ATH (P2₁2₁2₁, No. 19) by r2SCAN -> density 2.77 g/cm³, energy above competing phases -6 meV/atom, cohesive energy 4.61 eV/atom [experimental value: Al(OH)3 (P21/c): cohesive energy 716.42 kcal/mol (enthalpy of atomisation at 298.15 K); Al(OH)3 (gibbsite, P21/c): density 2.4 g/cm³ (average for mineral)]
Sr2AgO3 (Immm) by HSE06 -> density 5.85 g/cm³